Simulation summary

DFT-r2SCAN run on an extra Rh atom in amorphous ZrSiO4, charge 0, mean over cells' lowest sites (remark: not checked against measurements; a learned potential made the glass) finished: E_sol (ref. bulk Rh) = 2.46 eV, solution energy with a gas-phase Rh atom as reference = -2.94 eV
RPBE on rescaled r2SCAN geometries run on Ti2CN (I4_1/amd), F trapped at a vacancy of Ti (remark: not checked against measurements; the lowest interstitial has a host atom off its site, which may take a high barrier to reach; in the undisturbed crystal it would dissolve less, bind to vacancies much more strongly and perhaps move faster) finished: log₁₀ cv for 50% F trapping at 100 °C (cv in vacancies per host atom) = -52.4, log₁₀ cv for 50% F trapping at 400 °C (cv in vacancies per host atom) = -29.1, log₁₀ cv for 50% F trapping at 800 °C (cv in vacancies per host atom) = -18.4
PBEsol on HSE06 geometries run on alpha-quartz SiO2 (P3221), Sn on Si's site next to Zr on Si's site, charge +1, spin 1/2, about C1 symmetry, nucleus: Si with 4 O at 1.60 to 1.61 Å, 3.38 Å from the atom with the most spin finished: local spin population from Voronoi analysis = 0.000 electrons
r2SCAN+rVV10 run on 4-atom Sb cluster on hydroxylated α-Al2O3(0001), with 15.3 bridging OH per nm², lowest flat-lying form (remark: the flat form isn't level) finished: shortest Sb-Sb internuclear distance in the cluster = 2.77 Å, shortest bond length to surface O = 2.89 Å, cluster net charge from Bader analysis = 0.05 e, total Hirshfeld spin moment of the cluster = 0.1 Bohr magnetons, cluster–substrate binding energy excluding the relaxation of the detached cluster (positive = bound) = 0.77 eV